At the HSE06 level, a fluorine–lithium defect pair (F_{O}–Li_{Zn}) in ZnGaInO4 (P2/m) (Ga and Zn ordered in rows, charge +2, spin 1, on the O site with 3 In and 1 Zn at a mean 2.12 Å, about C1 symmetry, nucleus: In with 6 O at 2.14 to 2.23 Å, 4.56 Å from the atom with the most spin) (remark: the isotropic part lacks core polarization) shows an isotropic ¹¹⁵In hyperfine coupling a of -14.8 MHz and an axial ¹¹⁵In hyperfine coupling b (A∥ = a + 2b) of 0.23 MHz.
According to r²SCAN on HSE06 geometries, the nitrogen interstitial in c-In2O3 (charge +1, spin 1, about C1 symmetry, nucleus: In with 5 O at 2.07 to 2.22 Å and 1 N at 2.42 Å, 2.42 Å from the atom with the most spin) (remark: the isotropic part lacks core polarization) has an isotropic ¹¹⁵In hyperfine coupling a of 26.5 MHz and an axial ¹¹⁵In hyperfine coupling b (A∥ = a + 2b) of 7.55 MHz.
At the DD-PBE0 on HSE06 geometries level, an indium–iron defect pair (In_{Si}–Fe_{i}) in Si (charge 0, spin 3/2, about C2v symmetry, nucleus: In with 4 Si at 2.51 to 2.62 Å and 1 Fe at 2.74 Å, part of the defect, 2.74 Å from the atom with the most spin) (remark: the isotropic part lacks core polarization) shows an isotropic ¹¹⁵In hyperfine coupling a of -10.2 MHz and an axial ¹¹⁵In hyperfine coupling b (A∥ = a + 2b) of 18.4 MHz.
At the r²SCAN on HSE06 geometries level, an indium–phosphorus divacancy (V_{In}–V_{P}) in InP (charge +1, spin 1/2, about Cs symmetry, nucleus: In with 4 P at 2.52 to 2.62 Å, 6.36 Å from the atom with the most spin, mean of 2 alike) (remark: the isotropic part lacks core polarization; in a test radical the isotropic part was over 25% off the all-electron value) shows an isotropic ¹¹⁵In hyperfine coupling a of 38.5 MHz and an axial ¹¹⁵In hyperfine coupling b (A∥ = a + 2b) of 4.96 MHz.